First-principles data

DFT-PBEsol run on MnZnS2 in P3m1, no spin finished: V/N = 17 A^3/atom